Cu3AsS4 in I-42m, Bi substituting for S, 1 in 16
functional: HISS
N(E) within ~0.4 eV of EF: 0.118 states/eV per atom

C5NbSi2Ti2 in P3m1, #156, boron at the carbon position (next to 3 Si and 1 Ti), 1 in every 15 substituted
functional: BEEF-vdW
N(E) within ~0.4 eV of EF: 0.284 states/eV per atom